Computed values

* zinc-blende InP, Mg–P defect pair (MgIn–PIn), charge -1, C1 symmetry: HSE06 at r2SCAN's lattice (remark: further local modes may be missing) mean distance from P to 3 P neighbours (for the defect's P, 64-site cell, one k-point) 2.254 Å, mean distance from Mg to 3 P neighbours (for the defect's Mg, 64-site cell, one k-point) 2.532 Å